Simulation summary

## Ba<sub>5</sub>Sr<sub>2</sub> [R-3m]
DFT-PBEsol results
remark: without LO-TO splitting
top optical phonon: 88 cm⁻¹

## Sr<sub>2</sub>SnS<sub>3</sub> (110) surface [C2/c], 10.8 Å thick film
DFT (r2SCAN) results
calculated smallest direct gap: 2.415 eV

## PtTa2Se6, Sn substituting for Ta in a sheet, 1 in 6
hybrid DFT (HSE06) results
remark: doubtful
work function: 5.70 eV

## LuLaO<sub>2</sub> [R-3m]
DFT-PBEsol results
lowest optical phonon at the zone centre (negative if imaginary): 109.7 cm⁻¹

## Y<sub>6</sub>BS<sub>5</sub> [C2/m]
HISS results
density of states within about 0.4 eV of the Fermi level: 0.283 states/eV per atom

## HfSn2Se6 [R-3], sheet, 2 layers
DFT (r2SCAN) results
calculated smallest direct gap: 0.874 eV

## CdO (001) surface [Fm-3m], 16.5 Å thick film
DFT (r2SCAN) results
electron affinity: 4.84 eV

## Mo<sub>3</sub>MnAl<sub>2</sub>C<sub>2</sub> [P3m1]
DFT-PBEsol results
volume: 12.5 Å³ per atom

## K<sub>4</sub>CdBi<sub>2</sub> [R-3m]
N12-SX results
calculated band gap: 0.84 eV

## Pd<sub>3</sub>B [Pnma], silver dopant on a palladium site (14-fold site), 8.33% Ag doping
DFT (r2SCAN) results
lattice constant a: 5.522 Å
lattice constant b: 7.652 Å
lattice constant c: 4.871 Å
mean distance from the doped site to its 2 nearest neighbours: 2.329 Å
change in volume per atom: 1.195 %

## Ga<sub>2</sub>Al<sub>5</sub>As<sub>7</sub> [Imm2], neutral oxygen interstitial, 28-atom cell, chemical potentials of the pure elements
hybrid DFT (HSE06) results
remark: doubtful: it includes the strain energy of another functional's geometry
defect formation energy: -1.54 eV

## CdSn7O8 [P4mm], Li substituting for Sn (site 1 of 7), 1 in 14
BEEF-vdW results
density of states within about 0.4 eV of the Fermi level: 0.152 states/eV per atom

## Mg4ScZn5 [P4/mmm]
DFT (LDA) results
remark: doubtful: it includes the strain energy of another functional's geometry
energy of formation: -0.11 eV per atom

## Ag<sub>3</sub>AuS<sub>2</sub> (010) surface [Ibam], 12.7 Å thick film
DFT-PBEsol results
calculated smallest direct gap: 1.095 eV

## Ti<sub>2</sub>C, film with its surfaces parallel to the (100) planes, thickness ≈ 10 Å
DFT (LDA) results
work function: 3.02 eV

## ordered MoSi<sub>0.5</sub>Ge<sub>1.5</sub> [Cm], neutral silicon vacancy, 36-atom cell, chemical potentials of the pure elements
GAM results
remark: doubtful: it includes the strain energy of another functional's geometry
defect formation energy: 4.49 eV

## ScIr6Si4 [P-6m2]
vdW-DF-cx results
density of states within about 0.4 eV of the Fermi level: 0.354 states/eV per atom

## Cs<sub>4</sub>KCuO<sub>2</sub>Se [P4/mmm]
hybrid DFT (HSE06) results
calculated widest gap near the Fermi level: 2.071 eV
calculated gap between filled and empty levels: 2.071 eV

## Hf3Ta2NbC6 [P3m1], V substituting for Ta (site 1 of 2), 1 in 6
OFR2 results
density of states within about 0.4 eV of the Fermi level: 0.268 states/eV per atom

## TaMoSe<sub>4</sub> [Pm], 2D sheet, thickness 1 layer
HSE12s results
work function: 5.72 eV

## PbReF<sub>6</sub> [R-3], neutral rhenium interstitial, 32-atom host supercell
DFT-PBEsol results
net spin moment of the cell: 9 μB
largest spin moment on one atom: 1.684 μB

## InCu3O2 [Cmce]
hybrid DFT (HSE06) results
calculated smallest direct gap: 1.001 eV

## ordered PuSe<sub>0.75</sub>S<sub>0.25</sub> [Pm-3m]
DFT-PBEsol results
net moment: 2.84 μB per atom

## CsPO<sub>2</sub>H<sub>2</sub> (100) surface [Pnma], 12.7 Å thick film
sX-LDA results
ionization potential: 6.72 eV

## SrPdO<sub>3</sub> [Cmcm]
DFT-PBEsol results
calculated band gap: 0.50 eV

## Ta<sub>11</sub>Nb (010) surface [Cmmm], 20.9 Å thick film
DFT-PBEsol results
surface energy: 2.61 J/m²

## Pd<sub>2</sub>AuAg<sub>2</sub>In<sub>2</sub> (100) surface [C2/m], 9.1 Å thick film
HSE03 results
calculated band gap: 0.00 eV

## SrPd<sub>4</sub>Ag [F-43m], neutral palladium vacancy, 24-atom cell, chemical potentials of the pure elements
SCAN results
remark: doubtful: it includes the strain energy of another functional's geometry
defect formation energy: 1.50 eV

## beta-FeB<sub>4</sub>O<sub>7</sub>
HSE12 results
calculated gap between filled and empty levels: 4.930 eV
largest spin moment on one atom: 3.577 μB

## MgZn<sub>7</sub>SSe<sub>7</sub> [Cm], neutral zinc vacancy (site 4 of 5), 32-atom host supercell
DFT (r2SCAN) results
remark: doubtful: the moment doesn't fit the electron count, so bands are partly filled on this k-mesh
net spin moment of the cell: 1.111 μB
largest spin moment on one atom: 0.253 μB

## Mn<sub>2</sub>SSe<sub>2</sub> [R-3m]
DFT (LDA) results
elastic constant C13: 38.29 GPa
elastic constant C33: 56.70 GPa
elastic constant C44: 31.20 GPa
largest spin moment on one atom: 2.987 μB
magnetocrystalline anisotropy (positive for an easy axis): 0.006 meV/atom
magnetocrystalline anisotropy per volume (positive for an easy axis): 0.056 MJ/m³

## LuYO4 [Cm]
DFT-PBEsol results
remark: doubtful
mean electron mass: 4.33 electron masses